Formula  Space group  Method  Result
Ti₆RhCu  I4/mmm, tetragonal  PBEsol  volume per atom 15 Å3/atom
IrPt₂NiAl₄  Cmmm, orthorhombic  WC  electronic density of states near the Fermi level (within about 0.2 eV) 0.348 states/eV per atom